- one Zr atom on free-standing monolayer 1H-MoTe2 with one Mo vacancy, at its deepest site: r2SCAN+rVV10 atom-to-midplane distance of the sheet 0.00 Å, atoms-in-molecules (AIM) charge on Zr 1.61 e, Hirshfeld moment on Zr 0.13 μ_B, M_tot 2 μ_B, minimum Zr–Te separation 2.84 Å
- one Si atom on free-standing monolayer h-BN with a six-atom hole (one ring) whose 6 rim atoms each carry one H, where it lands: r2SCAN+rVV10 distance to the membrane center plane 1.57 Å, partial charge on Si (Bader) 0.63 e, magnetic moment in the PAW sphere of Si 0.00 μ_B, distance from the guest Si to the nearest N atom in the sheet 2.08 Å, distance from the guest Si to the nearest B atom in the sheet 2.08 Å, max. atomic displacement (sheet) 1.25 Å